r²SCAN+rVV10 gives P63/mmc BN(0001) grown on R-3m B(10-11) a work of separation of 0.547 J/m², a shortest distance across of 1.72 Å and an interface dipole of -1.13 eV.
r²SCAN+rVV10 gives Fm-3m AgCl(110) on R-3m SrUO4(11-20), fit 2 a work of separation of 0.964 J/m², a shortest distance across of 2.22 Å and an interface dipole of 3.20 eV.
r²SCAN+rVV10 gives the In(101)/TaN(10−10) (tungsten carbide structure) interface a work of separation of 1.24 J/m², a work of adhesion (at most twice the metal's surface energy) of 1.03 J/m², a contact angle of 0 degrees and a spacing of 2.34 Å.
r²SCAN+rVV10 gives the Tl(0001)/SiO2(100) (rutile structure) interface (remark: this method failed a lab check: a work of adhesion's change between two substrates) a work of separation of 0.330 J/m², a work of adhesion (at most twice the metal's surface energy) of 0.329 J/m² and a contact angle of 107 degrees.